DFT results

r²SCAN run on Ge2Si3C3Sn2 [R3m], (11-20) surface, 5.4 Å film (remark: doubtful: it includes the strain energy of another functional's geometry) finished: surface energy = 1.06 J/m²
GGA-PBE run on VNbN2 (vanadium niobium nitride) [P3m1], (11-20) surface plane, slab thickness = 6.2 Å finished: surface energy = 1.36 J/m²